Calculated properties

compound & symmetry & system & functional & remark & result & experiment \\
\hline
Cd$_2$SeTe & Cm, monoclinic & (010) surface plane, t$_{film}$ = 11.1 Å & MS-B86bl & - & electron affinity (EA) 3.87 eV & - \\
InCuTe$_2$ & I$\bar{4}$2d, tetragonal & - & HSE06 & - & unit-cell parameter a 6.248 angstrom; unit cell dimension c 12.54 angstrom & a = 6.179, c = 12.365 Å (chalcopyrite, 298 K) \\
In2ZrF6 & C2/m & - & PBEsol & doubtful: it relaxed to a cell whose proportions differ from the given one's by over 8%; without LO-TO splitting & ω$_{max}$(Γ) 567 cm-1 & - \\
Ru$_6$TaTi & P4/mmm, tetragonal & neutral interstitial C atom, supercell size: 32 atoms & HSE12 & - & DOS near E$_F$ (about ±0.4 eV) 0.655 states/eV per atom & - \\
SnCa$_4$P & P4/mmm, tetragonal & neutral Sn-site vacancy, supercell size: 24 atoms & PBEsol & - & DOS near E$_F$ (about ±0.4 eV) 0.541 states/eV per atom & - \\
Ga$_3$N$_2$P & P3m1, trigonal & - & SevenNet-0 (machine-learned potential) & - & mean atomic volume 14.8 A^3/atom & - \\
ZrGe & Pnma & (110) surface, 5.1 Å film & HSE06 & doubtful: it includes the strain energy of another functional's geometry & surface energy γ 1.55 J m-2 & - \\
Rh$_6$HfSiP$_3$ & P$\bar{6}$, hexagonal & neutral Rh-site vacancy (11-fold site), supercell size: 33 atoms & r2SCAN & - & mean radial displacement of the defect's first coordination shell (positive outward) -0.047 angstrom; largest host-atom relaxation distance 0.613 angstrom & - \\
AlIn$_5$As$_3$Sb$_3$ & Pm, monoclinic & neutral In-site vacancy (site 2 of 5), relative to the pure elements, supercell of 24 atoms & vdW-DF3-opt2 & doubtful: it includes the strain energy of another functional's geometry & formation enthalpy 2.33 eV & - \\
Hg2ZnSTe2 & I-4m2 & (100) surface, 10.9 Å film & mBEEF & - & electron affinity (EA) 4.61 eV & - \\
Pt$_5$YMg$_4$ & P4/mmm, tetragonal & - & r2SCAN+SOC & doubtful: it includes the strain energy of another functional's geometry & heat of formation -0.90 eV/atom & - \\
Cd$_3$Mg$_2$STe$_4$ & Cm, monoclinic & substitutional Be impurity at the Mg site, 1 of 6 replaced & PET-OMat-S (machine-learned potential) & - & substitution energy E$_{sub}$ 1.22 eV & - \\
Zr2Ni3Sn2 & R3m & (11-20) surface, 6.5 Å film & PBEsol & - & surface energy γ 1.80 J m-2 & - \\
CdCs$_2$S$_2$ & Ibam, orthorhombic & substitutional Zn impurity at the Cd site, 1 of 6 replaced & MACE-MPA-0+D3(BJ) (machine-learned potential) & - & substitution energy E$_{sub}$ -0.23 eV & - \\
ReZrS$_4$ & C2/m, monoclinic & two-dimensional structure, 3-layer stack & r2SCAN+rVV10 & - & average nearest-neighbour interatomic distance 2.417 angstrom; thickness d from the bottommost to the topmost atom 15.42 angstrom; average spacing between adjacent layers 6.030 angstrom & - \\
SnAlV$_6$ & Pm$\bar{3}$, cubic & neutral Al-site vacancy, supercell size: 32 atoms & r2SCAN+SOC & - & DOS near E$_F$ (about ±0.4 eV) 1.202 states/eV per atom & - \\
Pt$_4$Sr$_2$Si$_3$ & I$\bar{4}$m2, tetragonal & (100) surface plane, t$_{film}$ = 6.2 Å & PBEsol & - & DOS near E$_F$ (about ±0.2 eV) 0.624 states/eV per atom & - \\
ZrLaTe$_3$ & C2/m, monoclinic & - & PET-MAD-S 1.6 (machine-learned potential) & without LO-TO splitting & ω$_{max}$(Γ) 206 cm-1 & - \\
Sc8C5 & C2/m & neutral Sc vacancy (site 3 of 3), 26-atom cell, Sc-rich & HSE06 & doubtful: it includes the strain energy of another functional's geometry & formation enthalpy 4.57 eV & - \\
BiF$_2$Cl & Cmcm, orthorhombic & (001) surface plane, t$_{film}$ = 10.8 Å & HSE06 & - & ionization energy 8.83 eV & - \\
IrFeTiHf & F$\bar{4}$3m, cubic & - & PBEsol & - & total magnetic moment per atom 0.22 μ_B/atom & - \\
Cu2Al3 & P-3m1 & (11-20) surface, 6.1 Å film & EAM (force field) & - & surface energy γ 1.10 J m-2 & - \\
AuRb$_3$I$_2$ & I4/mmm, tetragonal & (100) surface plane, t$_{film}$ = 7.6 Å & r2SCAN & - & ionization energy 4.85 eV & - \\
AlCoNbLi & F$\bar{4}$3m, cubic & - & PBEsol & - & bulk modulus K 155 GPa & - \\